Calculated properties

Q: What does r2SCAN+rVV10//PBE0-D3(BJ) give for the gas-phase reaction AlCpI2 → AlCpI + I (remark: not checked against measurements)?
A: The molar enthalpy of reaction at 298 K is 299.4 kJ/mol.

Q: What does rev-vdW-DF2//PBE0-D3(BJ) give for the gas-phase reaction Rh(EtCp)(cod) → Rh(EtCp) + cod (cod: 1,5-cyclooctadiene) (remark: not checked against measurements)?
A: The molar enthalpy of reaction at 298 K is 390.5 kJ/mol.

Task: estimate the ωB97M-V//ωB97X-D3(BJ) result for the gas-phase conversion of SiHCl3 to SiCl3OCH3 via protonolysis by CH3OH with release of H2.
Answer: enthalpy change from reactants to products at 298 K -106.6 kJ/mol, Gibbs free energy of reaction at 100 °C and 1 bar -91.9 kJ/mol, Gibbs free energy of reaction at 200 °C and 1 bar -87.9 kJ/mol, Gibbs free energy of reaction at 300 °C and 1 bar -84.2 kJ/mol and Gibbs free energy of reaction at 400 °C and 1 bar -80.7 kJ/mol

Q: What does PW6B95-D3(BJ)//ωB97X-D3(BJ) give for the gas-phase conversion of Rh(CH2CHCH2)3 to Rh(CH2CHCH2)2(SiH3) via silylation by Si2H6 with release of SiH3CH2CHCH2 (remark: not checked against measurements)?
A: The enthalpy change from reactants to products at 298 K is -51.5 kJ/mol.